First-principles data

1. La3Ru2Cu4 (001) surface [C2/m], film 8.0 angstroms in thickness: optB86b-vdW DOS within ~0.2 eV of EF 0.447 states/eV per atom
2. IrAl3 (001) surface [Cmcm], film 16.9 angstroms in thickness: vdW-DF2 DOS within ~0.2 eV of EF 0.317 states/eV per atom